Calculated properties

Within r2SCAN+rVV10, NH₄In₈(PH₄)I₁₀ (space group Pm) is found to have a formation energy of -0.4 eV/atom.
ordered PdI₁.₅Br₀.₅ (space group P1̄) was studied in r2SCAN, where its net magnetic moment equals 0.0 μB/atom.
Gd₂GeO₅ (space group P2₁/c) was studied in r2SCAN, where its formation energy equals -3.1 eV/atom.
Within HSE06, BeSn(BO3)2 (space group R-3) is found to have a formation energy of -2.2 eV/atom.
A (101̄0) slab of CaFe₂As₂ (space group P3̄m1) was studied in r2SCAN, where its surface energy equals 0.8 J/m2.
Nb₄C₃Cl₂ (space group P3̄m1) was studied in r2SCAN+D4, where its net magnetic moment equals 0.0 μB/atom.
GdNbO₃ (space group P2₁) was studied in r2SCAN, where its largest atomic moment equals 6.84 μB, its magnetisation equals 0.00 T and its lead of parallel spins over the best other order equals -4.2 meV per magnetic atom.
Cs₂YbCdF₆ (space group Fm3̄m) was studied in r2SCAN, where its shear modulus equals 26 GPa and its Young's modulus equals 68 GPa.
Within r2SCAN, ScGe3 (space group Pm-3m) is found to have a root-mean-square Fermi velocity of 10.05 10⁵ m/s, a plasma frequency along a of 8.58 eV, a plasma frequency along b of 8.58 eV and a plasma frequency along c of 8.58 eV.
Within r2SCAN+U, FeW₂O₆ (space group P1̄) is found to have a net magnetic moment of 0.2 μB/atom.
Within TASK, Ca₆As₂Se₃ (space group C2/m) is found to have a computed excess of the least direct gap over the band gap in TASK of 0.33 eV.
Measurements on BAs (zincblende, F-43m) find a thermal conductivity of 1300 W/(m K) (single crystal, 298 K). Within Boltzmann equation in r2SCAN, wurtzite BAs (space group P6₃mc) (temperature: 300) is found to have a mean lattice thermal conductivity in r2SCAN at 300 K of 1071.9 W/(m K), a lattice thermal conductivity in its worst direction at 300 K by the Boltzmann equation in r2SCAN of 885.46 W/(m K), a ratio of the best direction's lattice thermal conductivity to the worst's at 300 K by the Boltzmann equation in r2SCAN of 1.32, a mean width of the phonons, as a share of their frequency, at 300 K by the Boltzmann equation in r2SCAN of 0.03 % and a share of the lattice thermal conductivity that is tunnelling between modes at 300 K by the Boltzmann equation in r2SCAN of 0.00 %.